Calculated properties

With r²SCAN, we obtain for Fe3RhPt4 (space group Pmma) a ⟨q_Bader⟩(Fe) of 0.82 e, a ⟨q_Bader⟩(Rh) of -0.01 e and a ⟨q_Bader⟩(Pt) of -0.61 e.

Calculations on Rb₄Mg₃H₁₀ (space group Cmce, #64) with r²SCAN yield a ⟨q_Bader⟩(Rb) of 0.80 e, a ⟨q_Bader⟩(Mg) of 1.65 e and a ⟨q_Bader⟩(H) of -0.81 e.

Calculations on Zr₂Ag (space group I4/mmm, #139) with r²SCAN yield a ⟨q_Bader⟩(Ag) of -1.20 e.

With r2SCAN+rVV10, we obtain for PdAsTe₄ (space group P2/m, #10) a ⟨q_Bader⟩(Pd) of -0.13 e, a ⟨q_Bader⟩(As) of 0.12 e and a ⟨q_Bader⟩(Te) of 0.00 e.

With r²SCAN, we obtain for La₂AlSn (space group Amm2, #38) a ⟨q_Bader⟩(La) of 1.26 e, a ⟨q_Bader⟩(Al) of -0.63 e and a ⟨q_Bader⟩(Sn) of -1.90 e.

With r²SCAN, we obtain for LiMgPtGe (space group F4̄3m, #216) a ⟨q_Bader⟩(Li) of 0.86 e, a ⟨q_Bader⟩(Mg) of 1.60 e, a ⟨q_Bader⟩(Pt) of -2.07 e and a ⟨q_Bader⟩(Ge) of -0.39 e.

With r2SCAN+rVV10, we obtain for TlCeAlSe4 (space group P21/m) a ⟨q_Bader⟩(Tl) of 0.65 e, a ⟨q_Bader⟩(Ce) of 1.86 e, a ⟨q_Bader⟩(Al) of 2.22 e and a ⟨q_Bader⟩(Se) of -1.18 e.

With r²SCAN, we obtain for Ba₂Pt₆AlP (space group R3̄m, #166) a ⟨q_Bader⟩(Ba) of 1.38 e, a ⟨q_Bader⟩(Pt) of -0.81 e, a ⟨q_Bader⟩(Al) of 2.08 e and a ⟨q_Bader⟩(P) of 0.02 e.

Calculations on Zr₂CoNi₉ (space group P4/mmm, #123) with r²SCAN yield a ⟨q_Bader⟩(Zr) of 1.57 e, a ⟨q_Bader⟩(Co) of 0.26 e and a ⟨q_Bader⟩(Ni) of -0.38 e.

With r²SCAN, we obtain for Zn3Ga2Al2 (space group P-1) a ⟨q_Bader⟩(Zn) of -0.31 e, a ⟨q_Bader⟩(Ga) of -0.33 e and a ⟨q_Bader⟩(Al) of 0.79 e.

Calculations on Sc2Pt2InGa3 (space group Cm) with r²SCAN yield a ⟨q_Bader⟩(Sc) of 1.61 e, a ⟨q_Bader⟩(Pt) of -1.74 e, a ⟨q_Bader⟩(In) of 0.08 e and a ⟨q_Bader⟩(Ga) of 0.06 e.

With r²SCAN, we obtain for KCo2Se3 (space group P21/m) a ⟨q_Bader⟩(K) of 0.81 e, a ⟨q_Bader⟩(Co) of 0.61 e and a ⟨q_Bader⟩(Se) of -0.68 e.

Calculations on Zr4VGa3 (space group I4/mcm) with r²SCAN yield a ⟨q_Bader⟩(Zr) of 1.11 e, a ⟨q_Bader⟩(V) of 0.45 e and a ⟨q_Bader⟩(Ga) of -1.63 e.

With r2SCAN+rVV10, we obtain for Sc(NO₃)₂(OH)·3H₂O (space group P1̄, #2) a ⟨q_Bader⟩(Sc) of 2.19 e, a ⟨q_Bader⟩(N) of 0.90 e, a ⟨q_Bader⟩(H) of 0.65 e and a ⟨q_Bader⟩(O) of -0.85 e.

Calculations on NaMoO3F (space group P21/m) with r²SCAN yield a ⟨q_Bader⟩(Na) of 0.91 e, a ⟨q_Bader⟩(Mo) of 2.82 e, a ⟨q_Bader⟩(O) of -0.98 e and a ⟨q_Bader⟩(F) of -0.80 e.

With r2SCAN+U+rVV10, we obtain for FeZrBr₆ (space group C2/c, #15) a ⟨q_Bader⟩(Fe) of 1.25 e, a ⟨q_Bader⟩(Zr) of 2.28 e and a ⟨q_Bader⟩(Br) of -0.59 e.

Calculations on Zn₂WMoO₆ (space group P2₁/c, #14) with r2SCAN+U yield a ⟨q_Bader⟩(Zn) of 1.35 e, a ⟨q_Bader⟩(W) of 2.87 e, a ⟨q_Bader⟩(Mo) of 2.01 e and a ⟨q_Bader⟩(O) of -1.26 e.

With r²SCAN, we obtain for Sc₂Mo₂Ge₂C (space group C2/m, #12) a ⟨q_Bader⟩(Sc) of 1.62 e, a ⟨q_Bader⟩(Mo) of 0.32 e, a ⟨q_Bader⟩(Ge) of -1.04 e and a ⟨q_Bader⟩(C) of -1.80 e.

Calculations on Cs₄KLiFe₂F₁₂ (space group R3̄m, #166) with r2SCAN+U yield a ⟨q_Bader⟩(Cs) of 0.93 e, a ⟨q_Bader⟩(K) of 0.89 e, a ⟨q_Bader⟩(Li) of 0.91 e, a ⟨q_Bader⟩(Fe) of 2.11 e and a ⟨q_Bader⟩(F) of -0.81 e.

Calculations on MnPt₅Zn₄ (space group P4/mmm, #123) with r²SCAN yield a ⟨q_Bader⟩(Mn) of 0.99 e, a ⟨q_Bader⟩(Pt) of -0.73 e and a ⟨q_Bader⟩(Zn) of 0.66 e.

Calculations on Ba₄Pt₂Ag₅ (space group P2/m, #10) with r²SCAN yield a ⟨q_Bader⟩(Ba) of 1.27 e, a ⟨q_Bader⟩(Pt) of -1.12 e and a ⟨q_Bader⟩(Ag) of -0.57 e.

With r2SCAN+rVV10, we obtain for Ac₂NpN₂Te₂ (space group C2/m, #12) a ⟨q_Bader⟩(Ac) of 2.01 e, a ⟨q_Bader⟩(Np) of 1.83 e, a ⟨q_Bader⟩(N) of -1.66 e and a ⟨q_Bader⟩(Te) of -1.25 e.

With r2SCAN+rVV10, we obtain for Cd₄SeS₃ (space group Pmn2₁, #31) a ⟨q_Bader⟩(Cd) of 0.91 e, a ⟨q_Bader⟩(Se) of -0.83 e and a ⟨q_Bader⟩(S) of -0.94 e.

With r²SCAN, we obtain for Y2Pt7Al12 (space group P-6) a ⟨q_Bader⟩(Y) of 1.79 e, a ⟨q_Bader⟩(Pt) of -3.76 e and a ⟨q_Bader⟩(Al) of 1.90 e.

Calculations on C5H7BrO2Pd (space group P-1) with r2SCAN+rVV10 yield a ⟨q_Bader⟩(Pd) of 0.41 e, a ⟨q_Bader⟩(H) of 0.09 e, a ⟨q_Bader⟩(C) of 0.35 e, a ⟨q_Bader⟩(O) of -1.19 e and a ⟨q_Bader⟩(Br) of -0.43 e.

With r²SCAN, we obtain for Zr2CoIr2CuAl2 (space group P-4m2) a ⟨q_Bader⟩(Zr) of 1.66 e, a ⟨q_Bader⟩(Co) of -0.55 e, a ⟨q_Bader⟩(Ir) of -2.75 e, a ⟨q_Bader⟩(Cu) of -0.54 e and a ⟨q_Bader⟩(Al) of 1.64 e.

With r²SCAN, we obtain for Sc3Ni6Ga2 (space group Im-3m) a ⟨q_Bader⟩(Sc) of 1.39 e, a ⟨q_Bader⟩(Ni) of -0.57 e and a ⟨q_Bader⟩(Ga) of -0.37 e.

Calculations on Hf₂Zr₃In₃ (space group Immm, #71) with r²SCAN yield a ⟨q_Bader⟩(Hf) of 0.38 e, a ⟨q_Bader⟩(Zr) of 0.82 e and a ⟨q_Bader⟩(In) of -1.07 e.

Calculations on Ca₃NpN₄ (space group I4/mmm, #139) with r²SCAN yield a ⟨q_Bader⟩(Ca) of 1.45 e, a ⟨q_Bader⟩(Np) of 2.23 e and a ⟨q_Bader⟩(N) of -1.65 e.

With r²SCAN, we obtain for Nb₃Mo₂Mn (space group Cmmm, #65) a ⟨q_Bader⟩(Nb) of 0.54 e, a ⟨q_Bader⟩(Mo) of -0.64 e and a ⟨q_Bader⟩(Mn) of -0.35 e.

With r2SCAN+U, we obtain for RaCoTeO6 (space group C2) a ⟨q_Bader⟩(Ra) of 1.75 e, a ⟨q_Bader⟩(Co) of 1.69 e, a ⟨q_Bader⟩(Te) of 3.38 e and a ⟨q_Bader⟩(O) of -1.14 e.

Calculations on MnTeO₄ (space group P2/c, #13) with r2SCAN+U yield a ⟨q_Bader⟩(Mn) of 1.63 e, a ⟨q_Bader⟩(Te) of 3.36 e and a ⟨q_Bader⟩(O) of -1.25 e.